DFT results

With transition-state theory on optB88-vdW//r²SCAN+rVV10, we obtain for the reaction CoCp2 → C10H9Co* + H* (by C-H scission; CoCp2 = bis(cyclopentadienyl)cobalt) at a full inhibitor layer of acetic acid (bound by AcOH → C2H3O2* + ½ H2; 6.8 per nm²), less one molecule per cell, on Co(0001) (clean surface) (1.47 nm² supercell, gas pressure 10 Pa) (remark: not checked against measurements; the inhibitors move aside, over an unknown barrier; with estimated vibrations) a log10(k_rev/s⁻¹) at 250 °C of 8.7 and a log10 of the reactive sticking probability at 250 °C of -9.1.
With transition-state theory on r²SCAN+rVV10, we obtain for the reaction RuO4 → RuO3* + O* at a full inhibitor layer of benzaldehyde (bound by benzaldehyde → benzaldehyde*; 2.2 per nm²), less one molecule per cell, on clean TiN(100) surface (1.78 nm² supercell, gas pressure 10 Pa) (remark: not checked against measurements; from a constrained structure, not a true saddle; its electronic state is in doubt; other bonds change too; with estimated vibrations) a log10(k_rev/s⁻¹) at 250 °C of -2.7.
Calculations on the reaction O-[C8H11O2Si]* + MoCl5 → O-MoCl4* + [C8H11O2Si]Cl at a full inhibitor layer of trimethoxy(phenyl)silane (bound by SiPh(OMe)3 + H* → SiC8H11O2* + CH4O; 1.8 per nm²) on a-Al₂O₃ with a surface OH coverage of 7.2 per nm² (1.11 nm² supercell, gas pressure 10 Pa) with transition-state theory on rev-vdW-DF2//r²SCAN+rVV10 (remark: not checked against measurements; a product has no bond to the surface, and might desorb; an unconfirmed saddle; one patch of a glass that a learned potential made; the slab has a lower form; with estimated vibrations) yield a log10(k_rev/s⁻¹) at 400 °C of 5.0.
Calculations on the reaction Co(iPr-amd)2 → C16H33CoN4* + H* (by C-H scission; Co(iPr-amd)2 = bis(N,N'-diisopropylacetamidinato)cobalt) on Ru(0001) (clean surface) (1.57 nm² supercell, gas pressure 10 Pa) with transition-state theory on rev-vdW-DF2//r²SCAN+rVV10 (remark: this method missed its lab check on sticking probabilities) yield a log10(k_rev/s⁻¹) at 250 °C of 6.8 and a log10 of the reactive sticking probability at 250 °C of 0.0.
With transition-state theory on r²SCAN+rVV10, we obtain for the reaction O-H* + HfCp(NMe2)3 → O-Hf(C5H5)(NMe2)2* + HNMe2 (HfCp(NMe2)3 = (cyclopentadienyl)tris(dimethylamido)hafnium) on hydroxylated hexagonal La2O3(0001), with 10.0 OH per nm² (1.20 nm² cell, gas at 10 Pa) (remark: this method missed its lab check on sticking probabilities; the slab has a lower form; the surface has many forms, and lower ones may exist) a log10(k_rev/s⁻¹) at 250 °C of 5.4 and a log10 of the reactive sticking probability at 250 °C of 0.0.
With transition-state theory on optB88-vdW//r²SCAN+rVV10, we obtain for the reaction [C4H9S]* + Cu(hfac)2 → hfac* + [C4H9S]Cu(hfac)* (Cu(hfac)2 = bis(hexafluoroacetylacetonato)copper) at a full inhibitor layer of butanethiol (bound by BuSH → C4H9S* + ½ H2; 6.1 per nm²) on Cu(111) (clean surface) (1.48 nm² supercell, gas pressure 10 Pa) (remark: not checked against measurements; a higher saddle may lie on the way; a product has no bond to the surface, and might desorb; a surface atom is drawn up, over an unknown barrier; an inhibitor lifts off the surface, over an unknown barrier; from a constrained structure, not a true saddle; includes a rearrangement of the surface; the top may be a constrained point on the way into the layer; with estimated vibrations) a log10(k_rev/s⁻¹) at 250 °C of 2.3.
With transition-state theory on rev-vdW-DF2//r²SCAN+rVV10, we obtain for the reaction MoCl5 → MoCl4* + Cl* at a full inhibitor layer of 1,3-diisopropylimidazol-2-ylidene (bound by IiPr → C9H15N2* + ½ H2; 2.0 per nm²) on Mo(110) (clean surface) (1.54 nm² supercell, gas pressure 10 Pa) (remark: not checked against measurements; each molecule is taken to wait as the bound ion; from a constrained structure, not a true saddle; the reference layer relaxed to a lower form; with estimated vibrations) a log10(k_rev/s⁻¹) at 400 °C of 11.5.
With transition-state theory on r²SCAN+rVV10, we obtain for the reaction MoCl5 → MoCl4* + Cl* on distorted cubic TaN(100), bare (1.54 nm² supercell, gas pressure 10 Pa) (remark: this method missed its lab check on sticking probabilities; from a constrained structure, not a true saddle; the ideal slab's distortion is peculiar to this cell; with estimated vibrations) a log10(k_rev/s⁻¹) at 250 °C of 1.7.